Calculations on the (11-20) surface of HgPbO3 (space group R-3) (8.7 Å film) with MS1 yield an IP of 6.47 eV.

Calculations on neutral interstitial H (H_i) in Ge5Te6 (space group No. 12) (Ge-rich environment, 33 atoms per supercell) with HSE06 hybrid DFT (remark: doubtful: it includes the strain energy of another functional's geometry) yield an energy of formation of 0.32 eV.